Computed values

compound	space group	theory	result
Bi4GaSr2	I4/mmm	r²SCAN+rVV10	volume 32.8 Å³/atom
Sc4As2TeSe	P2/m	DFT-r2SCAN	calculated band gap with spin-orbit coupling 0.00 eV
NaTiF4	Pbcn	r²SCAN+U	shear modulus 24.2 GPa; Young's modulus 63.1 GPa; Poisson ratio 0.30; density 3.08 g/cm³; hydrostatic bulk modulus 52.8 GPa; universal anisotropy index 1.8
pyrochlore Mn2Gd2O7	-	r²SCAN+U	mean Bader basin volume (Gd) 13.7 Å³; mean Bader basin volume (Mn) 6.9 Å³; mean Bader basin volume (O) 12.0 Å³